Within harmonic transition-state theory on rev-vdW-DF2, the reaction Rh(C2H4)2(acac)* → Rh(CH3C(O)CHC(CH2)O)(C2H4)2* + H* on Rh(111) precovered with 15.9 Zn per nm² (1.57 nm² cell, acac: acetylacetonate) (remark: this method missed its lab check on clean surfaces' barriers; may be too fast, as any rise to the separated fragments isn't counted) is found to have a log10 of the forward rate constant in s⁻¹ (200 °C) of -2.1, a log10 of the forward rate constant in s⁻¹ (300 °C) of 0.3, a log10 of the forward rate constant in s⁻¹ (400 °C) of 2.1 and a log10 of the reaction probability per collision from the gas (300 °C) of -11.1.

Within harmonic transition-state theory on RPBE//rev-vdW-DF2, the reaction SiHCl3* → SiHCl2* + Cl* on Si-terminated C54-TiSi2(111) precovered with 13.2 F per nm² (1.36 nm² cell) (remark: the surface itself rearranges; the layer rearranges into a lower form than its reference; counts from the reactant's rearranged layer; the search may have missed a lower arrangement of the layer; may include a further rebuilding of the surface; the layer is metastable; may be too fast, as any rise to the separated fragments isn't counted; further bonds break past the saddle; the reactant is unbound in this method, so this means little) is found to have a log10 of the forward rate constant in s⁻¹ (200 °C) of -21.1, a log10 of the forward rate constant in s⁻¹ (300 °C) of -15.4 and a log10 of the forward rate constant in s⁻¹ (400 °C) of -11.3.

hydrogen transfer from adsorbed SiH2F to the Si-terminated HfSi(210) surface (b < c < a setting) to form adsorbed SiHF was studied in harmonic transition-state theory on rev-vdW-DF2 (remark: this method missed its lab check on barriers), where its log10 of the forward rate constant in s⁻¹ (200 °C) equals 11.1, its log10 of the forward rate constant in s⁻¹ (300 °C) equals 11.5, its log10 of the forward rate constant in s⁻¹ (400 °C) equals 11.8 and its log10 of the backward rate constant in s⁻¹ (300 °C, per site at unit coverages) equals 12.0.

Within harmonic transition-state theory on rev-vdW-DF2, the reaction Ir(EtCp)(chd)* → Ir(chd)* + (EtCp)* on Ir(111) precovered with 7.4 O per nm² (1.61 nm² cell, chd: 1,3-cyclohexadiene) (remark: this method missed its lab check on clean surfaces' barriers; includes a transfer of charge that depends on the cell, and is probably overstated; an adsorbed state may be short-lived; only an estimate, as no saddle converged; may be too fast, as any rise to the separated fragments isn't counted) is found to have a log10 of the forward rate constant in s⁻¹ (200 °C) of 3.9, a log10 of the forward rate constant in s⁻¹ (300 °C) of 5.2 and a log10 of the forward rate constant in s⁻¹ (400 °C) of 6.1.

Within harmonic transition-state theory on rev-vdW-DF2, the reaction BHOC(CH3)(CHC(CH3)(O))* → BOC(CH3)(CHC(CH3)(O))* + H* on Mo(111) (remark: this method missed its lab check on barriers) is found to have a log10 of the forward rate constant in s⁻¹ (200 °C) of 11.5, a log10 of the forward rate constant in s⁻¹ (300 °C) of 11.8, a log10 of the forward rate constant in s⁻¹ (400 °C) of 12.0 and a log10 of the backward rate constant in s⁻¹ (300 °C, per site at unit coverages) of 10.6.

Within harmonic transition-state theory on RPBE//rev-vdW-DF2, SiH3CH3* → SiH2CH3* + H* on Si-terminated tetragonal MoSi2(112) with 16.9 preadsorbed Si atoms/nm² (slab cell with a surface area of 1.24 nm²) (remark: the surface itself rearranges; the layer rearranges into a lower form than its reference; the layer has a lower arrangement that the search missed; counts from the reactant's rearranged layer; the reactant is unbound in this method, so this means little) is found to have a log10 of the forward rate constant in s⁻¹ (200 °C) of 7.3, a log10 of the forward rate constant in s⁻¹ (300 °C) of 8.1 and a log10 of the forward rate constant in s⁻¹ (400 °C) of 8.7.

the reaction Ru(chd)(CO)3* → Ru(CO)3* + chd* on Ru(10-15) precovered with 11.8 H per nm² (1.69 nm² cell, chd: 1,3-cyclohexadiene) was studied in harmonic transition-state theory on RPBE//rev-vdW-DF2 (remark: an adsorbed state may be short-lived; DFT didn't follow the whole path; may be too fast, as any rise to the separated fragments isn't counted; the reactant is unbound in this method, so this means little), where its log10 of the forward rate constant in s⁻¹ (200 °C) equals 5.3, its log10 of the forward rate constant in s⁻¹ (300 °C) equals 7.1 and its log10 of the forward rate constant in s⁻¹ (400 °C) equals 8.3.

H atom transfer from adsorbed CH3CHCH3 to the Al-terminated Ni2Al3(10-11) surface, leaving CH3CCH3* was studied in harmonic transition-state theory on rev-vdW-DF2 (remark: this method missed its lab check on barriers), where its log10 of the forward rate constant in s⁻¹ (200 °C) equals 0.2, its log10 of the forward rate constant in s⁻¹ (300 °C) equals 2.6, its log10 of the forward rate constant in s⁻¹ (400 °C) equals 4.2 and its log10 of the backward rate constant in s⁻¹ (300 °C, per site at unit coverages) equals 3.1.

SiCl2F2* → SiCl2F* + F* on Co/Si-terminated CoSi2(110) was studied in harmonic transition-state theory on rev-vdW-DF2 (remark: this method missed its lab check on barriers; DFT didn't follow the whole path), where its log10 of the forward rate constant in s⁻¹ (200 °C) equals 2.9, its log10 of the forward rate constant in s⁻¹ (300 °C) equals 4.5, its log10 of the forward rate constant in s⁻¹ (400 °C) equals 5.6, its log10 of the backward rate constant in s⁻¹ (300 °C, per site at unit coverages) equals -0.3 and its log10 of the reaction probability per collision from the gas (300 °C) equals -8.9.

the reaction Ru(dmbd)(CO)3* → Ru(CO)3* + dmbd* on Al-terminated RuAl(100) precovered with 4.3 C2H5 per nm² (1.61 nm² cell, dmbd: 2,3-dimethylbutadiene) was studied in harmonic transition-state theory on optB88-vdW//rev-vdW-DF2 (remark: the same calculation in rev-vdW-DF2 missed its lab check on clean surfaces' barriers; a lower path may have been missed; DFT didn't follow the whole path; may be too fast, as any rise to the separated fragments isn't counted), where its log10 of the forward rate constant in s⁻¹ (200 °C) equals -1.5, its log10 of the forward rate constant in s⁻¹ (300 °C) equals 1.1, its log10 of the forward rate constant in s⁻¹ (400 °C) equals 3.0 and its log10 of the reaction probability per collision from the gas (300 °C, if the layer doesn't block it) equals -10.3.

Within harmonic transition-state theory on r2SCAN+rVV10//rev-vdW-DF2, the reaction Hf(CH3O)(MeCp)2(CH3)(NH3)* → Hf(CH3O)(MeCp)2(NH3)* + CH3* on Hf/N-terminated HfN(100) (remark: the same calculation in rev-vdW-DF2 missed its lab check on barriers) is found to have a log10 of the forward rate constant in s⁻¹ (200 °C) of -0.9, a log10 of the forward rate constant in s⁻¹ (300 °C) of 1.5, a log10 of the forward rate constant in s⁻¹ (400 °C) of 3.2 and a log10 of the backward rate constant in s⁻¹ (300 °C, per site at unit coverages) of 5.2.

Within harmonic transition-state theory on r2SCAN+rVV10//rev-vdW-DF2, CH3CHCH* → CH3CCH* + H* on Al/Cu-terminated η2-CuAl(001) (axes b < c < a) (remark: the same calculation in rev-vdW-DF2 missed its lab check on barriers) is found to have a log10 of the forward rate constant in s⁻¹ (200 °C) of 2.7, a log10 of the forward rate constant in s⁻¹ (300 °C) of 4.4, a log10 of the forward rate constant in s⁻¹ (400 °C) of 5.6 and a log10 of the backward rate constant in s⁻¹ (300 °C, per site at unit coverages) of 6.2.